First-principles data

- Sr2IrNiO6 (I4/m): PBE+U heat of formation -2.1 eV atom⁻¹